Simulation summary

[DFT (r2SCAN)] Y3Pt2Ga9 (Immm), neutral Y vacancy, under Y-rich conditions, 4i site with fractional coordinates 0, 0, 0.32: formation energy = 3.2 eV
[r²SCAN+rVV10 with HSE06 band edges] MgHg3Te4 (P-43m), Te vacancy, in the growth regime where the defect forms most readily (remark: further charges may be stable): formation energy with Fermi level at valence band top (charge +2) = 0.59 eV, formation energy with Fermi level at valence band top (charge 0) = 1.38 eV
[r²SCAN with HSE06 band edges] yttrium orthoniobate (YNbO4) (C2/m), Y vacancy (remark: By its imaginary polar vibration the perfect crystal would distort at 0 K, and these numbers are for the undistorted form): transition level above valence band (+2/+1) = 1.35 eV, transition level below conduction band (+2/+1) = 3.51 eV, transition level above valence band (+1/-3) = 1.70 eV, transition level below conduction band (+1/-3) = 3.17 eV
[r²SCAN with HSE06 band edges] CdZn3O4 (Pmn21), Zn vacancy, on the 4b lattice site at 0.25, 0.34, 0.5: transition level above valence band (-1/-2) = 1.20 eV, transition level below conduction band (-1/-2) = 0.78 eV
[r²SCAN with HSE06 band edges] calcium zinc oxysulfide (CaZnOS) (P63mc), O-site N: transition level above valence band (+1/0) = 0.48 eV, transition level below conduction band (+1/0) = 3.56 eV, transition level above valence band (0/-1) = 1.85 eV, transition level below conduction band (0/-1) = 2.19 eV
[DFT (r2SCAN)] Ti2PbC MAX phase(0001) slab, Pb-terminated, with Ti beneath and, on the other side, Ti-terminated, with C beneath: mean surface energy = 1.54 J/m², mean tensile surface stress averaged over directions = 2.3 N/m
[hybrid DFT (HSE06)] monoclinic hafnium(IV) oxide (P21/c), H–Mg defect pair (H_i–Mg_Hf) (remark: the host may rearrange around Mg_Hf–H_i(+1); shallow levels aren't counted): highest stable charge = 1 e
[DFT (r2SCAN)] InGaZnO4 (P2/m), N on O's site next to Sn on Ga's site, an ordered alloy: transition level above valence band (+1/0) = 0.51 eV
[hybrid DFT (HSE06)] silver(I) metaphosphate (AgPO3) (P21/c), (10-1) slab, O-terminated, with Ag, PO2, O and P beneath, from the bulk band edges: ionization potential = 7.6 eV
[DFT (r2SCAN)] C15 ZrZn2 (Fd-3m), (100) surface, ending in half a plane of Zr over 2 Zn: outer atoms move out from slab middle (Zr) = -0.25 Å
[r²SCAN+U] NaCrF6(101) slab (Pnma), terminated by 2 F (out of 3 F), with F, F (out of 3 F) and Cr beneath: moment within spheres of topmost atoms (Cr) = 0.84 μB
[r²SCAN+U] Ge0.5Mo0.5O2 (P42/mnm), random solid solution: mixing energy = 45.0 meV/atom, interaction parameter = 0.540 eV per shared site, net spin moment = 0.33 μB/atom, density = 6.16 g/cm³, volume above Vegard's law = 0.5 %